DFT results

Cd4BeSe5 (I-4) by G0W0 from r2SCAN -> calculated G0W0 band gap used for the scissor correction of the spectrum 2.23 eV, calculated Eg^G₀W₀ 2.23 eV
rutile SnO2 (P42/mnm), gap: G0W0, wavelength: 589, thickness: 500 by G0W0 from r2SCAN -> calculated G0W0 band gap used for the scissor correction of the spectrum 3.31 eV; vs expt.: band gap = 3.6 eV (n-type)